According to DFT-LDA, tetragonal tantala (No. 139) (remark: doubtful: it includes the strain energy of another functional's geometry) has an energy relative to the Pmmn phase of 182.8 meV/atom.